Computed values

Crystal & Case & Functional & Remark & Result \\
\hline
the gas-phase protolysis TiI4 + HBr → TiBrI3 + HI & - & ωB97X-D3(BJ) & - & activation entropy at 298 K and 1 bar (from separated reactants, singlet path) -119.9 J/(mol K); zero-point contribution to the activation enthalpy (from separated reactants, singlet path) -5.2 kJ/mol \\
the gas-phase ligand exchange Nb(CH3)3Cl2 + SiH3N(CH3)2 → Nb(N(CH3)2)(CH3)3Cl + SiH3Cl & - & ωB97X-D3(BJ) & - & activation entropy at 298 K and 1 bar (from separated reactants, singlet path) -218.0 J/(mol K); zero-point contribution to the activation enthalpy (from separated reactants, singlet path) 12.9 kJ/mol \\
TaCl$_4$ + GeH$_3$Cl abstraction channel of the gas-phase TaCl$_5$ + GeH$_3$ reaction & - & ωB97X-D3(BJ) & - & activation entropy at 298 K and 1 bar (from separated reactants, doublet path) -156.9 J/(mol K); zero-point contribution to the activation enthalpy (from separated reactants, doublet path) 8.6 kJ/mol \\
gas-phase ligand-exchange reaction Sb(N(CH$_3$)$_2$)3 + SiH$_2$Cl$_2$ → Sb(N(CH$_3$)$_2$)2Cl + SiH$_2$ClN(CH$_3$)$_2$ & - & ωB97X-D3(BJ) & - & activation entropy at 298 K and 1 bar (from separated reactants, singlet path) -209.3 J/(mol K); zero-point contribution to the activation enthalpy (from separated reactants, singlet path) 10.2 kJ/mol \\
bimolecular gas-phase exchange SiCl$_2$(CH$_2$CH$_3$)$_2$ + Zn(C$_2$H$_5$)$_2$ → SiCl(CH$_2$CH$_3$)$_3$ + Zn(C$_2$H$_5$)Cl & - & ωB97X-D3(BJ) & - & activation entropy at 298 K and 1 bar (from separated reactants, singlet path) -197.1 J/(mol K); zero-point contribution to the activation enthalpy (from separated reactants, singlet path) 4.6 kJ/mol \\
the gas-phase silylation Ti(CH3)Cl3 + Si2Cl6 → Ti(SiCl3)(CH3)Cl2 + SiCl4 & - & ωB97X-D3(BJ) & - & activation entropy at 298 K and 1 bar (from separated reactants, singlet path) -194.3 J/(mol K); zero-point contribution to the activation enthalpy (from separated reactants, singlet path) 2.9 kJ/mol \\
the gas-phase ligand exchange MoH2(EtCp)2 + SiH2Cl2 → MoH(EtCp)2Cl + SiH3Cl & - & ωB97X-D3(BJ) & - & activation entropy at 298 K and 1 bar (from separated reactants, singlet path) -186.6 J/(mol K); zero-point contribution to the activation enthalpy (from separated reactants, singlet path) 3.5 kJ/mol \\
the gas-phase abstraction Ru(Me-amd)2(CO)2 + CH3 → Ru(CH3NC(CH3)NCH2)(Me-amd)(CO)2 + CH4 & Me-amd: N,N'-dimethylacetamidinate & ωB97X-D3(BJ) & - & activation entropy at 298 K and 1 bar (from separated reactants, doublet path) -141.8 J/(mol K); zero-point contribution to the activation enthalpy (from separated reactants, doublet path) -1.3 kJ/mol \\
gas-phase proton-transfer reaction Sn(CH$_3$)I$_3$ + HI → SnI$_4$ + CH$_4$ & - & ωB97X-D3(BJ) & - & activation entropy at 298 K and 1 bar (from separated reactants, singlet path) -152.2 J/(mol K); zero-point contribution to the activation enthalpy (from separated reactants, singlet path) -0.6 kJ/mol \\
gas-phase protolysis Sc(Me-amd)Cp2 + CH3OH → Sc(Me-amd)(CH3O)Cp + CpH & Me-amd: N,N'-dimethylacetamidinate & ωB97X-D3(BJ) & - & activation entropy at 298 K and 1 bar (from separated reactants, singlet path) -178.5 J/(mol K); zero-point contribution to the activation enthalpy (from separated reactants, singlet path) -9.7 kJ/mol \\
bimolecular gas-phase exchange NbH$_2$F$_3$ + AlH$_3$ → NbH$_3$F$_2$ + AlH$_2$F & - & ωB97X-D3(BJ) & - & activation entropy at 298 K and 1 bar (from separated reactants, singlet path) -150.9 J/(mol K); zero-point contribution to the activation enthalpy (from separated reactants, singlet path) 13.5 kJ/mol \\
gas-phase oxygen transfer MoCp(CO)(NO) + N2O → MoOCp(CO)(NO) + N2 & - & ωB97X-D3(BJ) (ωB97X-V for some structures) & - & activation entropy at 298 K and 1 bar (from separated reactants, singlet path) -162.0 J/(mol K); zero-point contribution to the activation enthalpy (from separated reactants, singlet path) -1.5 kJ/mol \\
the gas-phase abstraction Zn(CH3)2 + Cl → Zn(CH2)(CH3) + HCl & - & ωB97X-D3(BJ) & - & activation entropy at 298 K and 1 bar (from separated reactants, doublet path) -96.5 J/(mol K); zero-point contribution to the activation enthalpy (from separated reactants, doublet path) -17.3 kJ/mol \\
gas-phase abstraction from Sn(CH$_3$)$_4$ by atomic chlorine to form Sn(CH$_2$)(CH$_3$)$_3$ and HCl & - & ωB97X-D3(BJ) & - & activation entropy at 298 K and 1 bar (from separated reactants, doublet path) -101.7 J/(mol K); zero-point contribution to the activation enthalpy (from separated reactants, doublet path) -17.7 kJ/mol \\
the gas-phase protolysis SiBr3NH2 + NH3 → SiBr2(NH2)2 + HBr & - & ωB97X-D3(BJ) & - & activation entropy at 298 K and 1 bar (from separated reactants, singlet path) -166.2 J/(mol K); zero-point contribution to the activation enthalpy (from separated reactants, singlet path) 11.4 kJ/mol \\
bimolecular gas-phase exchange TaH(CH$_3$)$_2$Cl$_2$ + SiH$_4$ → TaH$_2$(CH$_3$)Cl$_2$ + SiH$_3$CH$_3$ & - & ωB97X-D3(BJ) & - & activation entropy at 298 K and 1 bar (from separated reactants, singlet path) -175.3 J/(mol K); zero-point contribution to the activation enthalpy (from separated reactants, singlet path) 18.5 kJ/mol \\
the gas-phase abstraction ScCp2Cl + SiCl3 → ScCp2 + SiCl4 & - & ωB97X-D3(BJ) & - & activation entropy at 298 K and 1 bar (from separated reactants, doublet path) -202.8 J/(mol K); zero-point contribution to the activation enthalpy (from separated reactants, doublet path) 4.1 kJ/mol \\
Sc(N(CH$_3$)$_2$)3 + CH$_3$ → Sc(CH$_3$NCH$_2$)(N(CH$_3$)$_2$)2 + CH$_4$ in the gas phase & - & ωB97X-D3(BJ) & - & activation entropy at 298 K and 1 bar (from separated reactants, doublet path) -132.9 J/(mol K); zero-point contribution to the activation enthalpy (from separated reactants, doublet path) 0.2 kJ/mol \\
gas-phase abstraction reaction between Ir(Me-amd)(CO)$_2$ and CH$_3$ producing Ir(CH$_3$NC(CH$_2$)NCH$_3$)(CO)$_2$ plus CH$_4$ & Me-amd: N,N'-dimethylacetamidinate & ωB97X-D3(BJ) & - & activation entropy at 298 K and 1 bar (from separated reactants, doublet path) -142.5 J/(mol K); zero-point contribution to the activation enthalpy (from separated reactants, doublet path) -1.8 kJ/mol \\
oxidative addition CuI(g) + CH$_3$OH(g) → CuH(CH$_3$O)I(g) & - & ωB97X-D3(BJ) & - & activation entropy at 298 K and 1 bar (from separated reactants, triplet path) -122.2 J/(mol K); zero-point contribution to the activation enthalpy (from separated reactants, triplet path) -16.1 kJ/mol \\
oxidative addition reaction Rh(acac)(g) + HF(g) → RhH(acac)F(g) & acac: acetylacetonate & ωB97X-D3(BJ) & a ground state's spin is unsure & activation entropy at 298 K and 1 bar (from separated reactants, singlet path) -151.3 J/(mol K); zero-point contribution to the activation enthalpy (from separated reactants, singlet path) 0.0 kJ/mol \\
gas-phase addition RuO4 + SiCl(CH3)3 → RuO3(Si(CH3)3(O))Cl & - & ωB97X-D3(BJ) & - & activation entropy at 298 K and 1 bar (from separated reactants, singlet path) -159.8 J/(mol K); zero-point contribution to the activation enthalpy (from separated reactants, singlet path) 2.9 kJ/mol \\
the gas-phase protolysis SiH(CH3)3 + PH3 → CH3Si(CH3)2PH2 + H2 & - & ωB97X-D3(BJ) & - & activation entropy at 298 K and 1 bar (from separated reactants, singlet path) -139.8 J/(mol K); zero-point contribution to the activation enthalpy (from separated reactants, singlet path) -3.0 kJ/mol \\
bimolecular gas-phase exchange SiF$_4$ + GeH$_4$ → SiHF$_3$ + GeH$_3$F & - & ωB97X-D3(BJ) & - & activation entropy at 298 K and 1 bar (from separated reactants, singlet path) -121.4 J/(mol K); zero-point contribution to the activation enthalpy (from separated reactants, singlet path) 6.4 kJ/mol \\